Calculated properties

Formula; Symmetry; System; Theory; Remark; Result
β-Ga2O3 (C2/m) with substitutional Sn_Ga at a concentration of 1.6×10²¹ cm⁻³ (4.17% of Ga sites); -; periodic array of neutral dopants, site beside 6 O, at the undoped r2SCAN lattice, site symmetry m, no spin-orbit coupling; HSE06 on r2SCAN geometries; "not checked against measurements; the Fermi level is uncertain"; Fermi level above the conduction band edge 1.410 eV
pair of neutral He and Mg atoms in vacuum; -; lowest electronic state found, spin-unrestricted; scalar-relativistic r2SCAN; -; "net number of unpaired spins (1.2 Å apart) 0.00; net number of unpaired spins (1.3 Å apart) 0.00; net number of unpaired spins (1.4 Å apart) 0.00; net number of unpaired spins (1.5 Å apart) 0.00; net number of unpaired spins (1.6 Å apart) 0.00; net number of unpaired spins (1.8 Å apart) 0.00"
PtSi deposition on the Si-terminated (011) face of PtSi (indexed with b < a < c) by thermal ALD with successive exposures to Pt(PF3)4 and SiH2Cl2; -; doses: 10 Pa for 2 s then 100 Pa for 10 s, with 5 s purges; a mean-field microkinetic model on rev-vdW-DF2 (worse than guessing on published processes); "this model missed its lab check; growth from the precursor alone may be false; saturation is unsure, as dense layers rebuild the surface; no growth of PtSi; that may be false, as this functional puts deposition too far uphill; not yet steady"; "net Pt growth per cycle (200 °C) 0.00 atoms/nm²; net Si growth per cycle (200 °C) 0.00 atoms/nm²"
bare Si0.5Ge0.5(100) slab with surface dimers buckled in a p(2 × 2) pattern; -; O atom (bonded to H and C, and to Si of the surface) of intact adsorbed MeOH, coverage 0.82 per nm²; r2SCAN ΔSCF on r2SCAN+rVV10 geometries; "not checked against measurements; one random arrangement of the alloy; less sure, as electrons probably drifted into a level that the hole pulls down"; "core-level O 1s binding-energy shift (relative to O bonded to H and C in gaseous MeOH) 0.62 eV; final-state (screening) part of the O 1s shift (relative to O bonded to H and C in gaseous MeOH) -3.16 eV"
TiAl3; No. 139; (213) surface, outer planes as cut: Al/Al/Ti/Al at depths of 0.0/0.4/0.7/1.1 Å, axes: 3.8 × 3.8 × 8.6 Å; rev-vdW-DF2; not checked against measurements; work function 4.16 eV
M-phase (P21/c) ZrO2 (010) film with 6 layers of metal ions and vacuum on both sides; -; with 1 H2O taken up on each face per 27 Å² cell; HSE06 on r2SCAN+rVV10 geometries; "not checked against measurements; sensitive to the arrangement of H; the k-mesh can miss a band edge"; "ionisation energy (face with the higher vacuum level) 7.88 eV; ionisation energy (face with the lower vacuum level) 7.60 eV; electron affinity (face with the higher vacuum level) 2.44 eV; electron affinity (face with the lower vacuum level) 2.17 eV; calculated band gap (counting any surface states) 5.44 eV"
H-terminated GaN(0001)-(2×2) with N adatoms; -; reaction H(g) + H* → H2(g) (abstraction by a radical) at a surface N adatom, 1.05 nm² cell; rev-vdW-DF2//r2SCAN+rVV10; r2SCAN+rVV10 missed its lab check on barriers; "activation barrier (from the adsorbed state) 0.18 eV; transition-state energy (relative to the separated reactants) 0.12 eV; reverse barrier (from the adsorbed products) 0.11 eV; overall barrier (largest rise from any state to a later one, desorption included) 0.18 eV"
polar orthorhombic (Pca21) ZrO2 with La on 12.5% of the cation sites and Ta on 12.5% of the cation sites; -; stress-free, one quasi-random Zr24La4Ta4O64 cell; LDA; "not checked against measurements; the polar phase is strongly distorted"; "lattice constant a 5.247 Å; lattice constant b 5.076 Å; lattice constant c 5.107 Å"
NiSi; Pnma; interstitial Cl, most stable site, Cl takes a site of Si and pushes that atom out, Cl next to 6 Ni and 3 Si, one Si atom moved from its own site to a site of Ni, host Ni displaced off the lattice sites, Cl taken from Cl2 gas; PBEsol on rescaled r2SCAN geometries; "not checked against measurements; the small cell strains the interstitial, raising its energy"; "solution energy (without zero-point energy) 4.54 eV; solution energy (with zero-point energy from r2SCAN) 4.56 eV"
alpha-quartz SiO2; No. 154; B-C pair (B(Si)–C(O)), charge 0, C1 symmetry, local vibrational mode: the 3rd highest of 3, in a phonon gap; r2SCAN; "its lab check passed, but had no case like this; may lie within the host's longitudinal optical band"; "harmonic wavenumber 892 cm-1; harmonic wavenumber (¹⁰B in place of ¹¹B at the defect's B) 898 cm-1; harmonic wavenumber (¹³C in place of ¹²C at the defect's C) 891 cm-1"
InMe3 adsorbed on Si(100)-(2×1), with one Cl on each dimer atom; -; coverage 0.85 per nm², intact; r2SCAN+rVV10; at best metastable, as a reacted form is lower in r2SCAN+rVV10; shortest nonbonded distance from adsorbate In to surface Cl 3.14 Å
Ag; Fm-3m; free-standing 0.56 nm diameter [111] nanowire, 10 atoms per repeat; PBEsol on rescaled r2SCAN geometries; partly reconstructed from the ideal cut; density of states at the Fermi level 0.247 states/(eV atom)